DFT results

formula, space group, system, functional, result
tetragonal ordered Al0.75Ga0.25N, "P-4m2, #115", -, PBEsol, Debye temperature derived from elastic moduli 805.3 K
rock-salt magnesium sulfide, "Fm-3m, #225", -, LDA, computed band gap 2.6 eV
trigonal AlBNP, "P3m1, #156", at 8 GPa, PET-OMat-S+D3(BJ) (machine-learned potential), directionally averaged lattice thermal conductivity κL at room temperature 216.7 W/(m·K); in-plane (⊥ c) lattice thermal conductivity at room temperature 257.7 W/(m·K); c-axis phonon thermal conductivity κph at room temperature 134.7 W/(m·K); average lattice thermal conductivity of the isotopically pure crystal at room temperature 221.8 W/(m·K)
tetragonal Al2CuNi, "P4/mmm, #123", -, r2SCAN, formation energy from the elements -0.5 eV per atom